DFT-r2SCAN run on Hf3Mg gate on HfO2 (remark: a learned potential made the glass) finished: vacuum work function of the separated metal slab = 3.44 eV, unrelaxed Wad = 2.72 J/m^2
DFT-r2SCAN run on Ag3Pt on amorphous HfO2 (remark: a learned potential made the glass) finished: vacuum work function of the separated metal slab = 4.32 eV, unrelaxed Wad = 0.779 J/m^2